formula	space group	theory	largest spin moment on one atom [μB]
TiTaO4	Pnc2	HSE06	0.878